Computed values

hafnium germanate in Cmmm was studied in PBE, where its lowest zone-center optical phonon frequency (negative if imaginary) equals 133.0 cm⁻¹.
In the lab, SiO2 (P3221) shows an electronic permittivity of 2.4 (α-quartz), a refractive index of 1.54 (quartz, rounded) and a size of the birefringence of 0.009 (quartz, approximate value). Within PBEsol, quartz (silica) in P3$_{2}$21 is found to have a lowest zone-center optical phonon frequency (negative if imaginary) of 121.6 cm⁻¹, a ⟨ε$_{∞}$⟩ of 2.481, a n$_{avg}$ (long-wavelength limit, mean over directions) of 1.575 and an optical anisotropy Δn (n$_{e}$ − n$_{o}$) of 0.010.